DFT results

formula	space group	system	method	change in the relaxation volume on pairing [Å³]	largest displacement of a host atom [Å]	Bader charge of Al [e]	shortest Al-Mo distance [Å]	displacement of Al off the lattice site [Å]	Bader charge of S [e]
molybdenum	#229	substitutional Al-S pair (both on Mo sites), 108-site supercell, 5.11 Å apart, on lattice sites 5.23 Å apart, sharing no host neighbours	r²SCAN	0.0	0.04	1.05	2.75	0.02	-1.03